{"compound": "Si–N bond cleavage by OH⁻ at Si(NH2)2-NH in the Si(NH2)2NH(SiH2NH)3 ring (silicon nitride cluster model) in aqueous solution", "system": "3 further explicit waters, etchant at 1 mol/L, associative path", "method": "B3LYP-D4/C-PCM", "remark": "this method missed its lab check; ωB97M-V's Si-N barriers are far below those from measured etch rates", "Gibbs free energy at 25 °C of the upper point relative to the lower point (points taken from the ωB97M-V barrier) [kJ mol⁻¹]": 86.1}
{"compound": "MoF* → Mo* + F* bond scission on Si-terminated Mo3Si (110) pre-covered with 14.8 Si nm⁻²", "system": "1.35 nm² cell", "method": "rev-vdW-DF2", "remark": "this method puts whole depositions too far uphill; the surface itself rearranges; the layer rearranges into a higher form than its reference, and a lower one may exist; an adsorbed state may be short-lived; the layer has a lower arrangement that the search missed", "ΔE_rxn (species adsorbed separately) [eV]": 0.15}
{"compound": "Ni(iPr-dad)2 adsorbed on Ni/Si-terminated NiSi(111) precovered with 0.6 iPr-dad per nm²", "system": "1.54 nm² cell, iPr-dad: 1,4-diisopropyl-1,4-diazabutadiene", "method": "optB88-vdW//rev-vdW-DF2", "remark": "the same calculation in rev-vdW-DF2 missed its lab check on clean surfaces; the layer rearranges into a higher form than its reference, and a lower one may exist", "adsorption energy E_ads (negative = bound) [eV]": -1.43, "change in E_ads with respect to the pristine surface (positive = less strongly bound) [eV]": 0.63}
{"compound": "gaseous Cu(CO)2", "system": "name: dicarbonylcopper", "method": "binary-encounter-Bethe (BEB) theory on G0W0 levels//ωB97X-D3(BJ)", "remark": "not checked against measurements", "σ_ion (total, electron impact, 8 eV) [Å²]": 0.407, "σ_ion (total, electron impact, 10 eV) [Å²]": 0.758, "σ_ion (total, electron impact, 12 eV) [Å²]": 1.12, "σ_ion (total, electron impact, 15 eV) [Å²]": 1.77, "σ_ion (total, electron impact, 20 eV) [Å²]": 3.46, "σ_ion (total, electron impact, 30 eV) [Å²]": 6.29}
{"compound": "HfO2", "space_group": "Pca21", "system": "F on O's site next to La on Hf's site, charge -1, spin 1/2, on the O site with 3 Hf at a mean 2.10 Å, about C1 symmetry, nucleus: Hf with 7 O at 2.05 to 2.25 Å, 3.14 Å from the atom with the most spin", "method": "HSE06", "remark": "hardly checked against measurements for such a metal; this charge is never the stable one; the electron may be partly the host's own; the orbital term is left out, and may be large; the isotropic part lacks core polarization", "principal component of A(¹⁷⁷Hf) with the smallest absolute value [MHz]": -5.60, "¹⁷⁷Hf principal hyperfine coupling constant (middle by magnitude) [MHz]": -10.2, "largest-magnitude principal value of the ¹⁷⁷Hf hyperfine tensor [MHz]": 17.6}
{"compound": "aqueous cleavage of the In-O bond of In(OH)2(H2O)-OZn(OH)(H2O)2 (a cluster model of an oxide of In, Ga, Zn or Sn, such as IGZO or ITO) by water", "system": "3 further explicit waters, in pure water, hydrolysis", "method": "ωB97M-V/C-PCM//B3LYP-D4", "remark": "this method missed its lab check; includes the metal's uptake of water; the metal may hold too few waters; forms with a further bridge, which can be much lower, were left out", "relative Gibbs free energy of the In–O cleavage TS at 25 °C (separated reactants = 0) [kJ mol⁻¹]": 8.5, "ΔG of the product complex vs. separated reactants (25 °C) [kJ mol⁻¹]": -12.0}
{"compound": "monoclinic ZrO2", "space_group": "P21/c", "system": "interstitial C, net spin 0 μB at charge +4 and 1 μB at charge +3, in a metastable form at charge +4", "method": "HSE06 + one-dimensional multiphonon theory", "remark": "one charge is never the lowest (negative U); the host also self-traps holes; the repulsion is overstated; depends on where the coupling is taken; such values missed their lab check badly, and real capture can be far faster", "σ_p(T = 300 K) for direct multiphonon capture of a hole at a defect of charge +3 [cm²]": 2.5e-21, "σ_p(T = 150 K) for direct multiphonon capture of a hole at a defect of charge +3 [cm²]": 2.6e-23, "σ_p(T = 450 K) for direct multiphonon capture of a hole at a defect of charge +3 [cm²]": 2.5e-20, "hole capture coefficient C_p at 300 K by direct multiphonon capture, initial charge state +3 [cm³/s]": 1.6e-14, "E_a of the hole-capture cross-section σ_p(T) around 300 K (initial charge state q = +3) [eV]": 0.15}
{"compound": "gas-phase protolysis Cu(dmap)2 + HN(CH3)2 → Cu(N(CH3)2)(dmap) + Hdmap", "system": "Hdmap: 1-dimethylamino-2-propanol, dmap: 1-dimethylamino-2-propoxide", "method": "PW6B95-D3(BJ)//ωB97X-D3(BJ)", "remark": "the same calculation in ωB97M-V missed its lab check on transition metals' reaction enthalpies", "molar reaction enthalpy Δ_rH at T = 298 K [kJ mol⁻¹]": 93.4}
{"compound": "a-InGaZnO (In:Ga:Zn = 1:4:1)", "system": "O atom (bonded to 2 In, 1 Ga and 1 Zn; 2.81 Å from the defect) at interstitial H (charge +1; as a hydroxyl; nearest metals Ga at 2.4 Å, Zn at 2.5 Å, In at 2.6 Å, In at 2.8 Å and Zn at 3.4 Å)", "method": "r²SCAN", "remark": "such values missed their lab check; a learned potential made the glass", "¹⁷O quadrupolar coupling constant C_Q [MHz]": 3.82, "electric field gradient asymmetry parameter": 0.49}
{"compound": "2H-AlN", "system": "Mg_Al-Ca_Al, charge +1, spin 3/2, about Cs symmetry, nucleus: Al with 4 N at 1.86 to 1.90 Å, 5.24 Å from the atom with the most spin, mean of 2 alike", "method": "HSE06", "remark": "a state with opposed spins is lower; the ground state is unsure; the isotropic part lacks core polarization", "²⁷Al isotropic hyperfine coupling constant [MHz]": -9.20, "axial part b of the aluminum-27 hyperfine interaction (A∥ = A_iso + 2b) [MHz]": 0.31}
{"compound": "W at the coincidence-site interface joining Rh(111) to TiN(001)", "system": "one solute atom per 1.00 nm², matched at 16:11 surface cells, rotated by 4.3°, TiN strained by 2.4% and -0.8%", "method": "RPBE", "remark": "not checked against measurements; an idealized interface, with no sites tried inside the TiN", "solute binding energy at the most stable site relative to a substitutional site in bulk Rh, negative if bound [eV]": -0.13}
{"compound": "InGaZnO4 (R3m) with Nb on 4% of the Ga sites (4.9×10²⁰ cm⁻³)", "system": "crystal with Ga and Zn in separate layers, periodic array of neutral dopants, at the undoped r2SCAN lattice, site symmetry m", "method": "r²SCAN", "remark": "not checked against measurements", "average bond length around Nb [Å]": 1.924, "d_min(Nb–NN) [Å]": 1.887, "longest bond length around Nb [Å]": 1.989, "deviation of the niobium position from the ideal site [Å]": 0.00, "avg. NN bond length of the replaced host atom (undoped) [Å]": 1.932, "direction-averaged linear strain of the lattice at zero stress [%]": 0.277}
{"compound": "clean, unpassivated diamond(100) (2 × 1) with non-buckled dimers", "system": "etch step F2(g) → 2 F (each on 1 C) (F2 breaking its F-F bond), 1.01 nm² cell", "method": "r2SCAN+rVV10", "remark": "its k-points omit Γ, so the gap may be too wide; r2SCAN+rVV10's magnetism here may be an artefact", "E_HOMO − E_vac of the slab before reaction [eV]": -5.95, "vacuum-aligned LUMO level of the starting slab [eV]": -4.12}
{"compound": "bare GaAs(110)", "system": "etch step (*AsCl)(*Cl)GaCl2 → the surface without it + GaCl3(g) (GaCl3 leaving; once the site has reacted with 3 Cl2), 1.35 nm² cell", "method": "r2SCAN+rVV10", "dipole moment change Δμ_z per cell (z pointing out of the surface, after minus before the step, any volatile product removed) [e Å]": 0.36}
{"compound": "elementary step Si3H8* → SiH3SiH2SiH2* + H* on tetragonal MoSi2(112) (Si termination) with N(CH3)2 pre-adsorbed at 4.0 per nm²", "system": "1.24 nm² cell", "method": "r2SCAN+rVV10//rev-vdW-DF2", "remark": "the same calculation in rev-vdW-DF2 missed its lab check on clean surfaces' barriers", "activation barrier relative to the adsorbed reactant [eV]": 0.83, "transition-state energy relative to the separately adsorbed products [eV]": 1.33, "transition-state energy relative to the gas-phase reactant [eV]": 0.35}
{"compound": "clean (110) surface of tungsten", "system": "one impact of a neutral 50 eV Ar atom, incident along the normal, on a line that passes 1.57 Å from W at the top and 1.69 Å from W at the top, slab at 0 K, depths below the host's highest atom, negative above it", "method": "r2SCAN molecular dynamics", "remark": "one trajectory, not a mean", "slab kinetic energy at 28.2 fs [eV]": 3.64, "slab kinetic energy at 34.9 fs [eV]": 9.85, "slab kinetic energy at 39.4 fs [eV]": 15.24, "slab kinetic energy at 49.1 fs [eV]": 27.36, "slab kinetic energy at 67.7 fs [eV]": 19.04, "slab kinetic energy at 92.3 fs [eV]": 16.11}